First-principles data

According to DFT (r2SCAN), BiScCl$_{6}$ in P$\bar{3}$1c has an E$_{form}$ of -1.80 eV per atom.
At the DFT (r2SCAN) level, SiPN3 in P21 shows an E$_{form}$ of -0.81 eV per atom.
According to DFT (r2SCAN), Zn$_{2}$Si$_{5}$O$_{12}$ in P2$_{1}$ has an E$_{form}$ of -2.71 eV per atom.
According to r2SCAN+D4, Mo$_{4}$P$_{3}$Te$_{2}$ in R$\bar{3}$m has an E$_{form}$ of -0.45 eV per atom.
According to r2SCAN+rVV10, Ba$_{2}$PdF$_{6}$ in Cmce has an E$_{form}$ of -3.31 eV per atom.
At the DFT (r2SCAN) level, LaSbSiO$_{6}$ in P6$_{3}$22 shows an E$_{form}$ of -2.70 eV per atom.
According to r2SCAN+rVV10, Sr$_{6}$Ca$_{2}$YO$_{9}$ in P$\bar{3}$m1 has an E$_{form}$ of -3.08 eV per atom.
At the DFT (r2SCAN) level, Pd$_{7}$Ge in Fm$\bar{3}$m shows an E$_{form}$ of -0.18 eV per atom.